Formula & Space group & Case & Functional & Remark & Result \\
\hline
YRu6P4 & P-6m2 & - & HSEsol & doubtful: the average over energy may be far from the value at the Fermi level itself, and can even change the other way & density of states N(E) averaged over approximately EF ± 0.4 eV 0.311 states/eV per atom \\
NbVFe2 & P4/mmm & point defect Ti(V), 1 in 8 & DFT-r2SCAN & doubtful & density of states N(E) averaged over approximately EF ± 0.4 eV 0.820 states/eV per atom; spin polarisation of the electronic states near the Fermi level 19.37 %; M_tot per cell 18.36 Bohr magnetons; max. atomic spin moment ms 2.308 Bohr magnetons \\
Sn5Ge7 & P3 & point defect In(Ge) (next to 4 Sn), 1 in 21 & DFT-HSE06 & - & density of states N(E) averaged over approximately EF ± 0.4 eV 0.101 states/eV per atom \\
HfNb11Mn8Ru4 & I4/mmm & - & TPSS & - & density of states N(E) averaged over approximately EF ± 0.4 eV 0.655 states/eV per atom \\
MgPtNiAl & F-43m & neutral Al-on-Ni antisite, 32-atom cell & v2-sregTM & - & density of states N(E) averaged over approximately EF ± 0.4 eV 0.442 states/eV per atom \\
FeCo2Al4 & I4/mmm & - & TM & - & density of states N(E) averaged over approximately EF ± 0.4 eV 0.428 states/eV per atom; spin polarisation of the electronic states near the Fermi level 4.51 %; max. atomic spin moment ms 0.200 Bohr magnetons \\
IrCoNiAl3 & Amm2 & neutral point defect V(Al) (next to 6 Al, 2 Co, 2 Ir and 4 Ni), 24-atom cell & DFT-r2SCAN & - & density of states N(E) averaged over approximately EF ± 0.4 eV 0.318 states/eV per atom; spin polarisation of the electronic states near the Fermi level 23.12 %; M_tot per cell 3.156 Bohr magnetons; max. atomic spin moment ms 0.994 Bohr magnetons \\
marcasite-type RuN2 & - & point defect Zn(Ru), 1 in 8 & AM05 & - & density of states N(E) averaged over approximately EF ± 0.4 eV 0.416 states/eV per atom \\
Sr3AlO & Pm-3m & - & DFT (LDA) & - & density of states N(E) averaged over approximately EF ± 0.4 eV 0.690 states/eV per atom \\
Ca4Zn3Sn & R-3m & point defect In(Zn) (8-fold site), 1 in 12 & DFT-HSE06 & - & density of states N(E) averaged over approximately EF ± 0.4 eV 0.471 states/eV per atom \\
NbIrCo4 & F-43m & neutral point defect V(Co), 24-atom cell & r2SCAN+rVV10 & - & density of states N(E) averaged over approximately EF ± 0.4 eV 0.919 states/eV per atom; spin polarisation of the electronic states near the Fermi level -50.88 %; M_tot per cell 27.05 Bohr magnetons; max. atomic spin moment ms 1.924 Bohr magnetons \\
Mn3Fe6Pt2Pd & Pmm2 & - & DFT-r2SCAN & - & density of states N(E) averaged over approximately EF ± 0.4 eV 0.605 states/eV per atom; spin polarisation of the electronic states near the Fermi level -51.56 %; max. atomic spin moment ms 3.938 Bohr magnetons \\